Computed values

We ran DFT-PBEsol on arsenic incorporated on the oxygen sublattice in ZnO (net charge -1 e) and found that its As-Zn bond length (3 nearest Zn atoms) is 2.27 Å, its As–Zn bond-stretching stiffness for each of the 3 Zn atoms closest to As is 9.7 eV/Å², its As–Zn distance (4th nearest Zn atom) is 2.29 Å and its bond-stretching force constant k between As and its 4th closest Zn atom is 8.7 eV/Å².